ωB97M-V//r²SCAN+rVV10 run on hydroxylated (101) surface of α-cristobalite SiO₂, 4.9 OH nm⁻², all single silanols, reaction O-HfCl3* + AcOH → O-HfCl2(OAc)* + HCl (co-reactant's ligand exchange; following O-H* + HfCl4 → O-HfCl3* + HCl; the grafted Hf is bonded to one O and one OH of the surface), 1.63 nm² cell (remark: not checked against measurements) finished: adsorption energy before reaction, E(adsorbed) − E(separated) = -1.31 eV, ΔE_rxn from the separated reactants to the separated products = -0.40 eV
PBEsol on HSE06 geometries run on monoclinic HfO2, substitutional Tc on the Hf site, charge +1, spin 1, about C1 symmetry, nucleus: O with 1 Tc at 1.97 Å and 2 Hf at 2.11 to 2.15 Å, 1.97 Å from the atom with the most spin finished: ¹⁷O Fermi contact term = -0.15 MHz, anisotropic ¹⁷O hyperfine coupling constant b (A∥ = a + 2b) = -6.73 MHz, ¹⁷O CQ = -4.36 MHz, spin density integrated over the atom's Voronoi cell = 0.134 electrons